First-principles data

TiSi2(110) (C49 phase) with a clean, flat Si-terminated surface, as-cut spacing of 0.40 Å from the top layer to the (Si) layer below, primitive surface cell
functional: r2SCAN
remark: not checked against measurements
fraction of electrons undergoing interband reflection: 0.12

amorphous In-Ga oxide (In:Ga = 1:5), Ga atom (neighbours O at 1.88, 1.93, 2.00 and 2.16 Å; H at 1.55 Å; nearest metal Ga at 2.83 Å; 1.55 Å from the defect) at an O vacancy holding two H (charge +2; as one H on metal and a hydroxyl; the missing O was bonded to 3 Ga; nearest metals Ga at 2.0 Å, Ga at 2.2 Å, Ga at 2.6 Å, Ga at 3.2 Å and Ga at 3.4 Å)
functional: LAK ΔSCF on r²SCAN geometries
remark: not checked against measurements; a learned potential made the glass; without the cell's charged background, about 0.2 eV higher per unit of positive charge
ΔE_B(Ga 2p) with respect to the pristine-film Ga average: -0.09 eV

cadmoselite (cadmium selenide), N_Se center
functional: HSE06
remark: a lower state may be missing; not checked against measurements
zero-phonon energy for electron capture at a centre of charge 0: 1.18 eV
reorganization energy for electron capture by the q = 0 defect: 1.78 eV
average phonon energy for electron capture in charge state 0: 10 meV
lower bound on the electron–phonon coupling strength (Huang–Rhys S) for electron capture at defect charge 0: 185.0
classical barrier height E_b for radiationless electron capture at defect charge 0: 0.05 eV

CH3CHCHCCH adsorbate on Mo(321)
functional: rev-vdW-DF2
shortest C-Mo distance (adsorbate C, surface Mo): 2.17 Å
shortest H-Mo distance (adsorbate H, surface Mo): 2.03 Å
longest carbon-carbon bond length in the adsorbate: 1.52 Å
C–H bond distance in the adsorbate: 1.16 Å

reaction PtCl2(CO)2(g) + H2(g) → Pt(s) + 2 CO(g) + 2 HCl(g)
functional: rev-vdW-DF2
remark: this method missed its lab check, putting depositions too far uphill
reaction energy without zero-point or thermal corrections: 1.13 eV
Δ_rG at 200 °C, p_i = 1 bar for every gas: -0.30 eV
Δ_rG at 300 °C, p_i = 1 bar for every gas: -0.59 eV
Δ_rG at 400 °C, p_i = 1 bar for every gas: -0.86 eV

β-silicon nitride in P63/m, hexagonal, Ag_i center, total spin moment of 0 μB in the -1 charge state and 1 μB in the -2 charge state
functional: HISS
remark: one charge is never the lowest (negative U); this method missed its lab check
double acceptor level (−1/−2) above E_v: 6.09 eV
double acceptor level (−1/−2) below E_c: 0.53 eV

amorphous SiO2 film surface with an areal OH density of 4.1/nm², reaction CH3O3S* + H2 → MeSO3H + H* at a full inhibitor layer of methanesulfonic acid (bound by MeSO3H + OH* → CH3SO3* + H2O; 3.4 per nm²), 1.45 nm² periodic slab model
functional: rev-vdW-DF2//r²SCAN+rVV10
remark: r2SCAN+rVV10 missed its lab check on layers' densities and losses; one patch of a glass that a learned potential made; the slab has a lower form
ΔE‡ (from the adsorbed state): 1.73 eV
apparent activation energy relative to the separated reactants: 1.63 eV
reaction energy before product desorption, relative to the separated reactants: 0.47 eV
reaction energy to the fully separated products, referenced to the separated reactants: 1.16 eV
ΔE_des (gaseous product): 0.68 eV

IGZO (InGaZnO4) in P2/m, monoclinic, Li_Zn-H_i associate, Ga and Zn ordered in rows, charge 0, atom: Li with 1 H at 1.82 Å and 5 O at 1.89 to 2.19 Å, part of the defect
functional: r²SCAN ΔSCF
remark: such values missed their lab check, which had only other elements
Li 1s core-level shift with respect to Li_Zn in the -1 charge state: 0.77 eV
Li 1s initial-state CLS vs. Li_Zn (q = -1): 0.83 eV
final-state contribution to the Li 1s core-level shift relative to Li on the Zn site in charge state -1: -0.06 eV

dissociation step *CCHCCHCO → *CHCCHC + *CO on the (0001) facet of Ru
functional: harmonic transition-state theory on rev-vdW-DF2
remark: this method missed its lab check on barriers
log10 of the forward rate coefficient in s⁻¹ at 200 °C: 4.0
log10 of the forward rate coefficient in s⁻¹ at 300 °C: 5.7
log10 of the forward rate coefficient in s⁻¹ at 400 °C: 7.0
300 °C reverse rate constant per site at unit coverages, log10(k/s⁻¹): 0.4

an isolated pair of neutral Ti and Cr atoms, lowest electronic state found, spin-unrestricted
functional: scalar-relativistic LDA
remark: unlike r2SCAN's
difference between the numbers of majority- and minority-spin electrons at 0.2 Å: 0.00
difference between the numbers of majority- and minority-spin electrons at 0.7 Å: 0.00
difference between the numbers of majority- and minority-spin electrons at 1.3 Å: 0.00

Ge on Se's site in free-standing monolayer 2H-WSe2
functional: dielectric-dependent range-separated hybrid r²SCAN
remark: such values missed their lab check
double acceptor level (−1/−2) above E_v: 2.42 eV
double acceptor level (−1/−2) below E_c: 0.16 eV
charge-state transition energy E(-1/-2) on the absolute vacuum scale: -3.35 eV

a free-standing (110) film of 8 cation layers cut from polar orthorhombic (Pca21) HfO2, polar axis c, at +1.5% biaxial strain, bare
functional: HSE06 on r²SCAN+rVV10 geometries
remark: not checked against measurements; the k-mesh can miss a band edge
mean electron affinity χ of the two faces, referenced to the bulk conduction band minimum: 0.81 eV

body-centered cubic Mo(211) covered by a thin melt-quenched MoO2 overlayer, 41×10¹⁴ atoms/cm² in the layer, 2-sample average, 146 Å² lateral cell
functional: r2SCAN
remark: a learned potential made the layer
avg. Mo-Mo bond length (added atom to substrate): 2.96 Å
d_Mo-O (mean, added atom–substrate bonds): 2.11 Å

HfRuSb in F-43m, cubic, geometry optimized at the r²SCAN level
functional: PBEsol
G/A (ballistic) across (001): 0.735 ×10¹⁵ S/m²
G/A (ballistic) across (110): 0.715 ×10¹⁵ S/m²
G/A (ballistic) across (111): 0.708 ×10¹⁵ S/m²

substrate-free ZrO2 film with a thickness of 6 cation layers, cut parallel to the (101) plane of the polar Pca21 crystal, c as polar axis, F⁻ bound to the positive polar surface and F on O sites of the negative one, areal density 1 per 37 Å² each
functional: HSE06 on r²SCAN+rVV10 geometries
remark: not checked against measurements; the k-mesh can miss a band edge
bulk-based EA of the positively polarized surface: 2.15 eV
electron affinity (EA) based on the bulk conduction band edge, on the face with negative polarisation charge: 2.95 eV

CH3C(ad) → CH2C(ad) + H(ad) on β-Mo2N(001) (Mo/N-terminated)
functional: harmonic transition-state theory on RPBE//rev-vdW-DF2
log10 of the forward rate coefficient in s⁻¹ at 200 °C: 9.7
log10 of the forward rate coefficient in s⁻¹ at 300 °C: 10.3
log10 of the forward rate coefficient in s⁻¹ at 400 °C: 10.7
300 °C reverse rate constant per site at unit coverages, log10(k/s⁻¹): 8.0

In + Sn system (two neutral atoms in free space), lowest electronic state found, relative to the separated-atom limit
functional: scalar-relativistic MP2
remark: not checked against measurements
V(r = 1 Å): 284.3 eV
V(r = 1.1 Å): 182.3 eV
V(r = 1.2 Å): 116.5 eV
V(r = 1.3 Å): 74.51 eV
V(r = 1.4 Å): 47.94 eV
V(r = 1.5 Å): 30.95 eV

the Σ41 (910)[001] symmetric tilt grain boundary in fcc Cu
functional: r2SCAN
remark: not checked against measurements; may depend on the cell's size
work of separation of the interface: 2.91 J m⁻²

Dy-doped wurtzite GaN with Dy on 33.3% of cation sites, zero stress, one Ga32Dy16N48 special quasirandom structure (SQS), single-domain
functional: HSE06
remark: not checked against measurements
elastic constant C11: 239 GPa
elastic constant C12: 123 GPa
elastic constant C13: 115 GPa
elastic constant C33: 221 GPa
elastic constant C44: 65 GPa

the reaction SiClF3* → SiF3* + Cl* on Si-terminated tetragonal MoSi2(112)
functional: RPBE//rev-vdW-DF2
remark: not checked against measurements
reaction energy at infinite separation of the adsorbed species: -1.16 eV

rutile MgF2 in P42/mnm, interstitial C, in the growth that favours it most, with chemical potentials relative to the elements of 0 eV for C
functional: r²SCAN with HSE06 band edges
remark: a lower state may be missing; the guest may have taken a host atom's site; an unsure finite-size correction; not checked against measurements
formation energy at the VBM for charge state -3: 33.37 eV

hexagonal boron nitride, C_N center, at the measured lattice, charge 0, spin 1/2, about D3h symmetry, nucleus: B with 3 N at 1.44 to 1.45 Å, 3.85 Å from the atom with the most spin, mean of 6 alike
functional: HSE06
remark: in a test radical the isotropic part was over 25% off the all-electron value
smallest-magnitude principal value of the ¹¹B hyperfine tensor: -0.73 MHz
principal ¹¹B hyperfine coupling constant with the second-largest absolute value: -1.83 MHz
largest-magnitude principal value of the ¹¹B hyperfine tensor: -1.94 MHz
core contribution to A_iso(¹¹B): 0.13 MHz

L12 LaPd3 in Pm-3m, cubic, geometry optimized at the r²SCAN level
functional: r²SCAN+SOC + Boltzmann transport with a constant mean free path
remark: not checked against measurements
transverse Lorentz-force magnetoresistance Δρ/ρ (mean over three axes, B × MFP = 100 T nm): 0.18 %
transverse Lorentz-force magnetoresistance Δρ/ρ (mean over three axes, B × MFP = 1000 T nm): 12 %
longitudinal orbital magnetoresistance Δρ/ρ at Bℓ = 100 T nm, averaged over three axes: 0.23 %
longitudinal orbital magnetoresistance Δρ/ρ at Bℓ = 1000 T nm, averaged over three axes: 14 %

otherwise H-terminated Si(001)-(2×1) with rebonded SB steps, reaction Si2H6(g) → Si2H5* + H* (dissociative adsorption; Si2H5 goes to the Ge atom and H to the Si atom) at two neighbouring rebonded atoms at a step's foot (bare Si and bare Ge), 4.73 nm² simulation cell
functional: r²SCAN+rVV10
r(Si-Ge), bond formed, in the product geometry: 2.39 Å
r(H-Si), bond formed, in the product geometry: 1.49 Å